Calculated properties

Compound	Symmetry	Functional	Resistivity times mean free path, ρλ (in the basal plane) [10⁻¹⁶ Ω m²]	Resistivity times mean free path, ρλ (along c) [10⁻¹⁶ Ω m²]
RuCu₃	I4/mmm	DFT (r2SCAN)	11.75	10.46